DFT results

r2SCAN run on MgCd4O5 in I4/m finished: computed band gap Eg = 0.54 eV
MACE-MPA-0 (machine-learned potential) run on quaternary Heusler MnCoNiSn in F-43m, no. 216, biaxial ε∥ = +1%, (001) plane (remark: without LO-TO splitting) finished: highest phonon wavenumber at q = 0 (without LO–TO splitting) = 202 1/cm
r²SCAN+D3(BJ)-ATM run on Hf₂ZrTiO₈ in Cmm2, no. 35 finished: ΔHf = -3.63 eV/atom
PBEsol run on Sn₃GeC₂Pb₂ in R3m, no. 160 finished: ΔHf = 0.68 eV/atom
r2SCAN run on CoZnSi in P2₁/m, no. 11 finished: electronic DOS in a window of about ±0.2 eV centered on the Fermi energy = 0.413 states/eV per atom, VRH shear modulus G = 71.85 GPa, Young's modulus (Voigt–Reuss–Hill average) = 182.1 GPa, ν_VRH = 0.267, longitudinal acoustic velocity (polycrystalline average) = 6.007 km/s, polycrystalline shear wave velocity = 3.386 km/s
EAM (force field) run on TaPt5 in Cmmm, at 4 GPa (remark: without LO-TO splitting) finished: highest phonon wavenumber at q = 0 (without LO–TO splitting) = 166 1/cm
LDA run on TiV₄W in F-43m, no. 216 finished: electronic DOS in a window of about ±0.2 eV centered on the Fermi energy = 1.556 states/eV per atom
TPSS run on FrRbAg₂Te₂ in P-3m1, no. 164 finished: average volume per atom = 37.4 Å³/atom
OFR2 run on Al₄P₃As in R3m, no. 160, ε_biax = -1.5% in the (0001) plane, all other strains zero finished: strain energy Es = 6.737 meV/atom, mean in-plane stress (negative in compression) = -3.344 GPa
PBEsol run on CaGa2As2O7 in R32 finished: electron effective mass m* = 1.58 mₑ
PET-OMAD-S (machine-learned potential) run on moncheite (PtTe₂) finished: B0 = 63 GPa
r2SCAN run on Hf₂CdC in R3m, no. 160 (remark: without LO-TO splitting) finished: highest phonon wavenumber at q = 0 (without LO–TO splitting) = 597 1/cm